Calculated properties

compound	space group	theory	N(E) within ~0.2 eV of E$_F$ [states/eV per atom]	isotropic shear modulus μ (Hill approximation) [GPa]	E$_{Hill}$ [GPa]	free-carrier plasma energy averaged over all directions [eV]	⟨ρλ⟩ (orientational average) [10⁻¹⁶ Ω m²]	ν$_H$
orthorhombic In$_2$AuAg	Amm2	GGA-PBEsol	0.292	22.47	61.65	7.568	10.59	0.372